HSE06 gives a vacancy of N next to interstitial H in beta-Si3N4 (P63/m) (charge +1, spin 1/2, on the N site with 3 Si at a mean 1.73 Å, about Cs symmetry, nucleus: N with 3 Si at 1.69 to 1.74 Å, 3.16 Å from the atom with the most spin) (remark: this charge is never the stable one) a p contribution to the site's PAW-sphere spin magnetisation of 0.050 electrons.

HSE06 predicts that the Li-vacancy pair (Li_i–V_Si) in quartz (silicon dioxide) (P3_221, no. 154) (charge -2, spin 1/2, about C1 symmetry, nucleus: O with 1 Si at 1.60 Å and 1 Li at 1.89 Å, with the most spin) (remark: HSE06, which gave the structure, may spread the hole too far) has a p contribution to the site's PAW-sphere spin magnetisation of 0.513 electrons.

HSE06 gives Si on Hf's site in monoclinic HfO2 (P21/c) (charge -1, spin 1/2, about C1 symmetry, nucleus: O with 3 Hf at 2.05 to 2.15 Å, 2.74 Å from the atom with the most spin) a p contribution to the site's PAW-sphere spin magnetisation of 0.012 electrons.

HSE06 predicts that a N-for-O substitution (N_O) in theta-aluminum oxide (charge 0, spin 1/2, on the O site with 3 Al at a mean 1.79 Å, about Cs symmetry, nucleus: O with 3 Al at 1.76 to 1.88 Å, 2.9 Å from the atom with the most spin) has a p contribution to the site's PAW-sphere spin magnetisation of 0.016 electrons.

HSE06 predicts that N on O's site next to interstitial H in β-Ga2O3 (C2/m) (charge +1, spin 1/2, on the O site with 3 Ga at a mean 1.87 Å, about C1 symmetry, nucleus: O with 3 Ga at 1.84 to 1.96 Å, 2.68 Å from the atom with the most spin) (remark: this charge is never the stable one) has a p contribution to the site's PAW-sphere spin magnetisation of 0.044 electrons.

HSE06 predicts that the N-Al pair (N_i–Al_Ga) in wurtzite gallium(III) nitride (charge 0, spin 1/2, about C1 symmetry, nucleus: N with 1 N at 1.36 Å, 1 Al at 1.85 Å and 1 Ga at 1.86 Å, part of the defect and with the most spin) has a p contribution to the site's PAW-sphere spin magnetisation of 0.382 electrons.